First-principles data

With HSEsol, we obtain for AgMgInS3 (space group Cc) a magnetic moment per atom of 0.00 μB/atom.